formula & case & method & remark & diffusion barrier for 10 Å of travel starting at the global-minimum site [eV] \\
\hline
an extra Ni atom in amorphous ZnSnO3 & charge +2, mean over cells & PBEsol on r²SCAN geometries & not checked against measurements; a learned potential made the glass; a lower path may be missing & 1.71 \\
an extra Ir atom in amorphous Al2SiO5 & charge 0, mean over cells & r²SCAN+rVV10 on r²SCAN geometries & not checked against measurements; a learned potential made the glass & 2.27 \\
an extra Ti atom in silicon-rich hydrogenated amorphous silicon nitride (SiN:H) with 13% H & charge 0, mean over cells & HSE06 on r²SCAN geometries & not checked against measurements; the glass is a bond-switching model; an electronic state is unsure; a lower path may be missing & 3.45 \\
an extra Ge atom in hydrogenated amorphous silicon carbide (SiC:H) with 42% H & charge 0, mean over cells & PBEsol on r²SCAN geometries & not checked against measurements; the glass is a bond-switching model; an electronic state is unsure & 2.98 \\
Ir_i in amorphous TiSi$_{2}$O$_{6}$ & charge 0, mean over cells & r²SCAN+rVV10 on r²SCAN geometries & not checked against measurements; a learned potential made the glass & 1.84 \\
Sn_i in amorphous Ta$_{2}$O$_{5}$ & charge +2, mean over cells & r²SCAN+rVV10 on r²SCAN geometries & not checked against measurements; a learned potential made the glass & 2.79 \\
interstitial Ir in p-OSG (SiCOH), CH3/Si = 2/3 & charge +1, mean over cells & r²SCAN+rVV10 on r²SCAN geometries & not checked against measurements; the glass is a bond-switching model; a lower path may be missing; a saddle is unconfirmed & 3.70 \\
excess W atom dissolved in methylated organosilicate (SiCOH), one –CH3 per Si & charge 0, mean over cells & PBEsol on r²SCAN geometries & not checked against measurements; the glass is a bond-switching model; a saddle is unconfirmed; a lower path may be missing; an electronic state is unsure & 4.13 \\
an extra Ir atom in amorphous ZrO2 & charge 0, mean over cells & DD-PBE0 on r²SCAN geometries & not checked against measurements; a learned potential made the glass; a lower path may be missing & 2.63 \\
Al_i in amorphous La$_{2}$Hf$_{2}$O$_{7}$ & charge +1, mean over cells & r2SCAN meta-GGA & not checked against measurements; a learned potential made the glass; charge or spin leaves the guest in some cells; a lower path may be missing & 2.54 \\
La_i in amorphous Zr$_{2}$Al$_{2}$O$_{7}$ & charge +3, mean over cells & r²SCAN+rVV10 on r²SCAN geometries & not checked against measurements; a learned potential made the glass; a lower path may be missing & 6.07 \\
Cu_i in amorphous La$_{2}$Si$_{2}$O$_{7}$ & charge +1, mean over cells & r²SCAN+rVV10 on r²SCAN geometries & not checked against measurements; a learned potential made the glass & 1.46 \\
extra yttrium atom in amorphous hydrogenated silicon carbide (a-SiC:H) with H content of 42% & charge +1, mean over cells & DD-PBE0 on r²SCAN geometries & not checked against measurements; the glass is a bond-switching model; a lower path may be missing & 3.12 \\
Ru_i in amorphous TiSi$_{2}$O$_{6}$ & charge +2, mean over cells & DD-PBE0 on r²SCAN geometries & not checked against measurements; a learned potential made the glass; an electronic state is unsure & 2.08 \\
isolated Co atom dissolved in a-SiOₓ of composition x = 1.75 & charge 0, mean over cells & PBEsol on r²SCAN geometries & not checked against measurements; the glass is a bond-switching model; an electronic state is unsure & 1.77 \\
Sn_i in amorphous In$_{2}$O$_{3}$ & charge +4, mean over cells & r²SCAN+rVV10 on r²SCAN geometries & not checked against measurements; a learned potential made the glass; a lower path may be missing & 3.57 \\
interstitial W in fluorinated silica glass (SiOF) containing 7% F & charge +1, mean over cells & r2SCAN meta-GGA & not checked against measurements; the glass is a bond-switching model; a lower path may be missing & 2.07 \\
Rh_i in amorphous ZrSiO$_{4}$ & charge 0, mean over cells & PBEsol on r²SCAN geometries & not checked against measurements; a learned potential made the glass & 1.75 \\
an extra Nb atom in amorphous InGaZnO4 & charge +5, mean over cells & HSE06 on r²SCAN geometries & not checked against measurements; a learned potential made the glass; a saddle is unconfirmed; a lower path may be missing & 5.34 \\
Ge_i in amorphous Si$_{2}$N$_{2}$O & charge 0, mean over cells & r2SCAN meta-GGA & not checked against measurements; a learned potential made the glass; a lower path may be missing; the guest binds to a flaw of the glass in some cells & 3.49 \\
an extra Ni atom in amorphous Nb2O5 & charge 0, mean over cells & r²SCAN+rVV10 on r²SCAN geometries & not checked against measurements; a learned potential made the glass; charge or spin leaves the guest in some cells; an electronic state is unsure & 1.12 \\
Ir_i in amorphous Sc$_{2}$O$_{3}$ & charge 0, mean over cells & HSE06 on r²SCAN geometries & not checked against measurements; a learned potential made the glass & 2.25 \\
Co_i in amorphous ZnSnO$_{3}$ & charge +2, mean over cells & r2SCAN meta-GGA & not checked against measurements; a learned potential made the glass; charge or spin leaves the guest in some cells & 1.99 \\
Rh_i in amorphous LaAlO$_{3}$ & charge +1, mean over cells & DD-PBE0 on r²SCAN geometries & not checked against measurements; a learned potential made the glass & 2.90 \\
an extra In atom in amorphous WO3 & charge +3, mean over cells & DD-PBE0 on r²SCAN geometries & not checked against measurements; a learned potential made the glass; may be too low, as a lower state was found & 2.69 \\
Na_i in amorphous GeSe & charge +1, mean over cells & r2SCAN meta-GGA & not checked against measurements; a learned potential made the glass & 0.74 \\
additional W atom in organosilicate glass (SiCOH) with a 25% fraction of CH$_{2}$ bridging groups & charge +1, mean over cells & r²SCAN+rVV10 on r²SCAN geometries & not checked against measurements; the glass is a bond-switching model; a lower path may be missing; an electronic state is unsure; a saddle is unconfirmed & 4.25 \\
Ni_i in amorphous Y$_{2}$Si$_{2}$O$_{7}$ & charge +1, mean over cells & PBEsol on r²SCAN geometries & not checked against measurements; a learned potential made the glass & 1.36 \\
Sn_i in amorphous Zr$_{2}$Al$_{2}$O$_{7}$ & charge +2, mean over cells & r²SCAN+rVV10 on r²SCAN geometries & not checked against measurements; a learned potential made the glass; a lower path may be missing & 4.29 \\
interstitial W in a bond-switching model of normal-density amorphous SiO$_{2}$ & charge 0, mean over cells & r²SCAN+rVV10 on r²SCAN geometries & not checked against measurements; the glass is a bond-switching model; a lower path may be missing; an electronic state is unsure & 3.64 \\
one extra Co atom in carbon-doped silicon oxide (SiCOH) with a 1:3 methyl-to-Si ratio & charge 0, mean over cells & r²SCAN+rVV10 on r²SCAN geometries & not checked against measurements; the glass is a bond-switching model; an electronic state is unsure & 1.35 \\
an extra Ru atom in amorphous Y2O3 & charge +2, mean over cells & PBEsol on r²SCAN geometries & not checked against measurements; a learned potential made the glass; may be too low, as a lower state was found; a lower path may be missing & 3.28 \\